Computed values

compound & symmetry & experiment & method & remark & formation energy [eV per atom] \\
\hline
Th2BiPTe2 & P-4m2 & - & DFT (PBEsol) & - & -1.01 \\
chalcopyrite CuGaS2 & - & - & PET-MAD-S 1.6 (machine-learned potential) & - & -0.74 \\
GeBiGaTe4 & I-4m2 & - & PET-OMat-S (machine-learned potential) & - & -0.02 \\
Zr3O & R-3c & - & DFT-LDA & doubtful: it includes the strain energy of another functional's geometry & -1.62 \\
GdAlO3 perovskite & Pnma & formation enthalpy -1785 kJ/mol, or -3.7001 eV/atom (perovskite, 298 K) & PBE+U & - & -3.68 \\
alpha-Cs3Sb2Cl9 & P-3m1 & - & PET-OMat-S (machine-learned potential) & - & -1.62 \\
ordered AlIn0.5Ga0.5O3 & P-6m2 & - & MS2 & doubtful: it includes the strain energy of another functional's geometry & -2.03 \\
BiPTe & P3m1 & - & PBE+D3(BJ) & - & 0.06 \\